Formula	Symmetry	Theory	Mean nearest-neighbour (NN) distance of cobalt for a coordination number of 14 [angstrom]
Pt2CoNiCu4Al8	Fmm2	DFT-PBE	2.746